First-principles data

| compound | symmetry | case | functional | result | experimental value |
|---|---|---|---|---|---|
| NaNiSe2 | C2/c | - | r2SCAN meta-GGA | near-Fermi-level density of states (DOS, window half-width ≈ 0.2 eV) 0.619 states/eV per atom | - |
| IrMo2Al | P4/mmm | - | DFT-LDA | near-Fermi-level density of states (DOS, window half-width ≈ 0.2 eV) 0.719 states/eV per atom; average v_F 2.770 10⁵ m/s | - |
| NbSnS4 | Cmmm | - | GGA-PBE | near-Fermi-level density of states (DOS, window half-width ≈ 0.2 eV) 0.324 states/eV per atom | - |
| HfVO4 | Cmmm | - | GGA-PBE | near-Fermi-level density of states (DOS, window half-width ≈ 0.2 eV) 0.542 states/eV per atom; spin polarization near E_F 100 %; maximum local spin moment 1.003 μ_B | - |
| FeCoPtRh | Pmmm | - | BLYP | near-Fermi-level density of states (DOS, window half-width ≈ 0.2 eV) 1.171 states/eV per atom; average v_F 2.965 10⁵ m/s; spin polarization near E_F -1.92 %; maximum local spin moment 2.802 μ_B | - |
| BaPd2Sb2 | P4/mmm | under biaxial strain of +1% in the (001) plane | DFT-LDA | near-Fermi-level density of states (DOS, window half-width ≈ 0.2 eV) 0.374 states/eV per atom | - |
| elemental ruthenium | Fm-3m | - | vdW-DF2 | near-Fermi-level density of states (DOS, window half-width ≈ 0.2 eV) 1.300 states/eV per atom; average v_F 6.055 10⁵ m/s; modulus of rigidity (Hill average) 145.6 GPa; aggregate Young's modulus Y (VRH) 362.3 GPa; elastic stiffness coefficient c11 366.2 GPa; elastic stiffness coefficient c12 170.5 GPa | Ru (P63/mmc): shear modulus = 172.6 GPa, Young's modulus = 412 GPa |
| Ir2Cu | I4/mcm | - | DFT-LDA | near-Fermi-level density of states (DOS, window half-width ≈ 0.2 eV) 1.403 states/eV per atom | - |
| HfTaO4 | P-4m2 | - | GGA-PBE | near-Fermi-level density of states (DOS, window half-width ≈ 0.2 eV) 0.684 states/eV per atom | - |
| Ni2AsSb | P-6m2 | uniaxial strain ε = +3% along [11-20] | r2SCAN meta-GGA | near-Fermi-level density of states (DOS, window half-width ≈ 0.2 eV) 0.494 states/eV per atom; average v_F 6.013 10⁵ m/s; E_strain 6.016 meV/atom; σ_uniaxial (tensile > 0) 4.015 GPa | - |
| FeCoB2 | Pmn21 | - | GGA-PBE | near-Fermi-level density of states (DOS, window half-width ≈ 0.2 eV) 0.556 states/eV per atom; spin polarization near E_F -66.60 %; maximum local spin moment 1.601 μ_B | - |
| NiCu5 | C2/m | under biaxial strain of +2% in the (001) plane | WC | near-Fermi-level density of states (DOS, window half-width ≈ 0.2 eV) 0.426 states/eV per atom | - |
| TaRu | P4/mmm | - | RPBE | near-Fermi-level density of states (DOS, window half-width ≈ 0.2 eV) 1.016 states/eV per atom; average v_F 4.696 10⁵ m/s | - |
| copper indium oxide | R3m | - | GGA-PBE | near-Fermi-level density of states (DOS, window half-width ≈ 0.2 eV) 0.381 states/eV per atom; average v_F 1.892 10⁵ m/s | - |
| PdTeSe | P3m1 | - | WC | near-Fermi-level density of states (DOS, window half-width ≈ 0.2 eV) 0.456 states/eV per atom; average v_F 5.810 10⁵ m/s | - |
| HfZrVSe6 | - | two-dimensional (2D) nanosheet, biaxially strained in plane by +2% | GGA-PBEsol | near-Fermi-level density of states (DOS, window half-width ≈ 0.2 eV) 0.592 states/eV per atom; spin polarization near E_F 31.92 %; maximum local spin moment 1.744 μ_B | - |
| Sr2ZrNbO6 | P4/mmm | - | r2SCAN meta-GGA | near-Fermi-level density of states (DOS, window half-width ≈ 0.2 eV) 0.207 states/eV per atom | - |
| TiTa | P-6m2 | - | WC | near-Fermi-level density of states (DOS, window half-width ≈ 0.2 eV) 1.443 states/eV per atom; average v_F 3.293 10⁵ m/s | - |
| cubic perovskite BaMoO3 | Pm-3m | - | GGA-PBEsol | near-Fermi-level density of states (DOS, window half-width ≈ 0.2 eV) 0.373 states/eV per atom | - |
| hexagonal nickel monoantimonide | - | - | AM05 | near-Fermi-level density of states (DOS, window half-width ≈ 0.2 eV) 0.546 states/eV per atom; average v_F 5.930 10⁵ m/s | - |
| TaNbSe2Te2 | P-6m2 | - | PBE+D3(BJ) | near-Fermi-level density of states (DOS, window half-width ≈ 0.2 eV) 1.054 states/eV per atom | - |
| ScP | Fm-3m | on the lattice of ScAs | GGA-PBEsol | near-Fermi-level density of states (DOS, window half-width ≈ 0.2 eV) 0.131 states/eV per atom | - |
| Heusler TiFe2Sn | - | - | AM05 | near-Fermi-level density of states (DOS, window half-width ≈ 0.2 eV) 0.279 states/eV per atom; average v_F 1.549 10⁵ m/s | - |
| Lu3Sc5S | P-62m | - | r2SCAN meta-GGA | near-Fermi-level density of states (DOS, window half-width ≈ 0.2 eV) 1.066 states/eV per atom | - |